HSE06 predicts that a 2D sheet of NiCl2 (cell parameters taken from ZnCl2) has a valence band maximum below the vacuum level of 8.22 eV. GGA-PBEsol predicts that a 2D sheet of ZrS2 (εyy = +4.8%, other strain components zero, y in-plane and ⊥ shortest lattice vector) has a valence band maximum below the vacuum level of 6.39 eV.